| Formula | Space group | Case | Theory | Remark | Result |
|---|---|---|---|---|---|
| Fe8Co2Ga | #160 | - | r²SCAN | - | density 8.15 g/cm³; energy above competing phases 18 meV/atom; cohesive energy 4.63 eV/atom; states at Fermi level 0.39 per eV per atom |
| SmAgIn2 | #127 | - | r²SCAN | 4f moments left out | magnetic moment 0.0 μB/atom |
| Tc2Fe3Al3 | #71 | - | r²SCAN | - | largest atomic moment 2.67 μB; magnetisation 0.00 T; size of the spin polarisation at Fermi level 0.00 %; lead of parallel spins over the best other order -50 meV per magnetic atom |
| ZrGe | Pm-3m | - | r²SCAN | - | magnetic moment 0.0 μB/atom |
| Na2PbP2O7 | #2 | - | the Bethe-Salpeter equation (on r2SCAN's bands) | - | binding energy of the lowest singlet exciton by the Bethe-Salpeter equation 1.002 eV; height of the lowest singlet exciton above the lowest triplet 508.1 meV; best-polarised oscillator strength of the first bright exciton 5.16 per nm³; total oscillator strength of the first bright exciton 1.72 per nm³; separation of the lowest singlet from the first that isn't dark 112 meV; height of the first bright exciton above the lowest singlet 112 meV |
| Al2SbP | #122 | - | strained cells' levels (r2SCAN, without spin-orbit coupling) | - | electrons' deformation potential 2.8 eV |
| Ti5CuGa3 | #193 | - | r²SCAN | - | bulk modulus 124 GPa |
| MgHg3S4 | #121 | temperature: 900, bands: hse06, carriers: holes, doping: 19 | strained cells' levels (r2SCAN, without spin-orbit coupling) | - | holes' deformation potential 1.6 eV |